Calculations on orthorhombic CuSiB6 in Pbca (no spin) with DFT-HSE06 yield a calculated minimum direct band gap of 1.97 eV and a crystal density of 3.68 g/cm^3. Calculations on cubic Pd6CeO8 in Fm-3m with DFT-HSE06 yield a calculated minimum direct band gap of 2.54 eV. Calculations on DyYO2S in P3m1 with DFT-HSE06 (remark: 4f levels left out) yield a calculated minimum direct band gap of 4.37 eV and a calculated Eg^SOC of 4.04 eV. With r2SCAN+U, we obtain for Cu3AsO3 in I-43d a calculated minimum direct band gap of 2.76 eV. With DFT-HSE06, we obtain for rhombohedral MgY6C3S4 in R-3m a calculated minimum direct band gap of 0.95 eV, a crystal density of 4.57 g/cm^3 and a signed distance to the hull of all other phases (positive above) of 23 meV per atom. With DFT-HSE06, we obtain for CuGaSi2As4 in I-4 a calculated minimum direct band gap of 1.32 eV. With DFT-HSE06, we obtain for monoclinic WHg2O4 in P21/c a calculated minimum direct band gap of 3.46 eV, a calculated Eg^SOC of 3.34 eV, a crystal density of 8.72 g/cm^3 and a signed distance to the hull of all other phases (positive above) of 6 meV per atom. With DFT-HSE06, we obtain for tetragonal AlGaCu2S4 in I-4 a calculated minimum direct band gap of 2.61 eV. With DFT-HSE06, we obtain for LiGa6Si in Cmc21 a calculated minimum direct band gap of 1.31 eV. With DFT-HSE06, we obtain for tetragonal Be8BaAs2P4 in I-4m2 a calculated minimum direct band gap of 0.38 eV. Calculations on BaLa2Si2O8 in R-3 with DFT-r2SCAN yield a calculated minimum direct band gap of 4.80 eV. Calculations on monoclinic Sn2Zn2SbAs3 in C2 with DFT-HSE06 yield a calculated minimum direct band gap of 0.53 eV.